First-principles data

Crystal & Space group & Case & Theory & Remark & Result \\
\hline
Mg$_{4}$ZnO$_{5}$ (010) & No. 71 & 8.4 Å film & rigid-ion Morse (force field) & - & surface energy 1.1 J/m2 \\
PtFeCo$_{3}$Ni$_{3}$ & No. 12 & - & DFT-PBE & - & magnetic moment 1.2 μB/atom \\
Te (tellurium) & No. 221 & (001) face, 6.4 Å film & DFT (r2SCAN) & - & density of states within about 0.2 eV of the Fermi energy 0.739 states/eV per atom \\
HfTiB4 & P6/mmm & neutral B vacancy, 24-atom cell, from the pure elements & optB86b-vdW & doubtful: it includes the strain energy of another functional's geometry & formation energy 3.6 eV \\
Ga$_{3}$N$_{2}$As (100) & No. 119 & 7.0 Å film & DFT-PBE & - & surface energy 0.7 J/m2 \\
Cd$_{3}$Zn$_{3}$Se$_{3}$TeS$_{2}$ & No. 8 & - & DFT-PBEsol & - & mean nearest-neighbour (NN) distance of tellurium for a coordination number of 4 2.680 Å; mean nearest-neighbour (NN) distance of sulfur for a coordination number of 4 2.423 Å \\
InAl$_{2}$P$_{3}$ & No. 156 & Si replacing Al (site 2 of 2), 1 in 8 & DFT-PBE & doubtful: the moment doesn't fit the electron count, so bands are partly filled on this k-mesh & total magnetic moment per cell 0.553 μ_B; largest atomic spin magnetic moment 0.067 μ_B \\
LiGe$_{2}$N$_{3}$ (110) & No. 36 & 4.8 Å film & DFT (r2SCAN) & - & CBM depth below vacuum 3.0 eV \\
BAlN2 & Pmn21 & (010) surface, 5.0 Å film & DFT-PBEsol & - & calculated bandgap 0.0 eV \\
AgSbS$_{3}$ & No. 12 & - & DFT-PBEsol & - & mean atomic volume 24 Å^3/atom \\
HgZnSSe & R3m & neutral S vacancy, 28-atom cell & DFT-PBE & - & average outward movement of the atoms coordinating the defect site -0.328 Å; max. displacement of host atoms 0.651 Å \\
orthorhombic MgGeN2 & Pna21 & (010) surface, 13.2 Å film & DFT-PBEsol & - & mean nearest-neighbor separation 1.888 Å; vertical distance between the film's topmost and bottommost nuclei 11.90 Å; shortest interatomic distance 1.748 Å \\